Calculated properties

Ga$_{3}$N$_{2}$P [Cm], Sb$_\text{N}$ defect (site 3 of 4), 1/12 substitution / PBEsol / theoretical gap between filled and empty levels: 0.048 eV